Simulation summary

r²SCAN+rVV10 run on hydrogen-terminated silicon (111) with one hydrogen atom on every surface atom, band of the skeletal bend at N bonded to two C and Hf (mixed with the skeletal bend at Hf bonded to three N and Si; 3 modes per cell) at the reacting site after the step Si-H* + Hf(NEtMe)4 → Si-Hf(NEtMe)3* + HNEtMe, 1.2 nm² cell (remark: not checked against measurements; this method's intensities are noisy on Si and Ge, and weak ones by twofold or more; the product may have lower forms) finished: IR intensity per cell with the field normal to the surface = 9.3 km/mol